* orthorhombic CaMgLaPt₂ (F222): HSE06 hybrid DFT (remark: doubtful: it includes the strain energy of another functional's geometry) formation energy referenced to the I4/mmm phases of Mg₂LaPt₂ and Ca₂LaPt₂ 8.190 meV per atom
* orthorhombic CaMg₃La₂Pt₄ (C222): HSE06 hybrid DFT (remark: doubtful: it includes the strain energy of another functional's geometry) formation energy referenced to the I4/mmm phases of Mg₂LaPt₂ and Ca₂LaPt₂ 9.694 meV per atom